1. SnPtSSe$_3$ [P3m1]: rVV10 theoretical band gap 0.00 eV
2. HfV$_2$S$_6$ [P$\bar{3}$1m]: HSE06+D3(BJ) magnetic moment 0.22 μB per atom
3. HfTiAgCu [P4mm]: PBEsol resistivity times mean free path, ρλ (mean over directions) 12.08 10⁻¹⁶ Ω m², resistivity times mean free path, ρλ (in the basal plane) 10.76 10⁻¹⁶ Ω m², resistivity times mean free path, ρλ (along c) 16.01 10⁻¹⁶ Ω m², Poisson's ratio (Hill average) 0.301, longitudinal speed of sound in a polycrystal 4.671 km/s, transverse speed of sound in a polycrystal 2.492 km/s
4. PCl$_3$ [P6$_3$]: LDA lowest optical phonon at the zone centre (negative if imaginary) 59.59 cm⁻¹
5. ZrReSn$_2$S$_8$ [C2/m]: r2SCAN theoretical band gap 0.00 eV
6. SrGa$_2$P$_2$ [R$\bar{3}$m]: PBEsol+D3(BJ) (remark: without LO-TO splitting) highest zone-center phonon 321 cm⁻¹
7. MgRuIrSn [Imm2]: r2SCAN density of states within about 0.4 eV of the Fermi level 0.398 states/eV per atom
8. FeIr$_2$Rh [I$\bar{4}$m2], under 6 GPa: r2SCAN magnetic moment 0.90 μB per atom
9. BaSr$_3$Ni$_4$Si$_4$ [I4mm], under 4 GPa: r2SCAN+SOC volume 20.2 Å³ per atom
10. NiSiO$_3$ [R$\bar{3}$], ε_[0001] = -2.25%, uniaxial: r2SCAN (remark: without LO-TO splitting) highest zone-center phonon 804 cm⁻¹
11. HgGa$_2$Se$_2$ [R$\bar{3}$m]: LDA (remark: doubtful: it relaxed to a cell whose proportions differ from the given one's by over 8%) electron effective mass 0.09 electron masses
12. CuAg [Pmmn], in the unit cell of AuAg: PBEsol density of states within about 0.2 eV of the Fermi level 0.302 states/eV per atom, mean Fermi velocity 10.17 10⁵ m/s, Drude plasma energy (mean over directions) 8.256 eV, resistivity times mean free path, ρλ (mean over directions) 8.415 10⁻¹⁶ Ω m²
13. MgHfPd$_2$ [Fm$\bar{3}$m]: r2SCAN lowest optical phonon at the zone centre (negative if imaginary) 101.3 cm⁻¹
14. tetragonal HfO$_2$: PBEsol lowest optical phonon at the zone centre (negative if imaginary) 78.07 cm⁻¹, mean electronic relative permittivity 5.178, mean lattice thermal conductivity at 300 K 4.266 W/(m K), lattice thermal conductivity across the c axis at 300 K 4.644 W/(m K), lattice thermal conductivity along the c axis at 300 K 3.510 W/(m K), mean lattice thermal conductivity at 300 K with a single isotope of each element 4.269 W/(m K); vs experiment: HfO2 (monoclinic, P21/c): thermal conductivity = 1.14 W/(m K); HfO2 (phase not stated): electronic permittivity = 4 (refractive index squared), thermal conductivity = 1.14 W/(m K) (298 to 698 K), thermal conductivity = 1.73 W/(m K) (ceramic, density 9.0 g/cm3)
15. Sr$_2$TaNbO$_7$ [Cm], (001)-plane biaxial strain: -1.5%: OFR2 theoretical smallest direct gap 4.401 eV
16. Cd$_2$Hg$_4$Se$_5$S [Cm]: r2SCAN+D4 volume 28.4 Å³ per atom